First-principles data

We ran rev-vdW-DF2 on a bilayer of α-In2Se3-type Al2Te3 (fourfold side up) on α-In2Se3-type Al2Te3 (fourfold side down) in AbBcA AcBbA stacking (sites lettered from the bottom, anions in capitals) (remark: not checked against measurements; sensitive to the choice of valence shells) and found that its stacking energy with respect to AbBcA BaCcB is 98.86 meV per unit cell and its interlayer gap Δz between the interfacial atomic planes is 4.166 angstrom.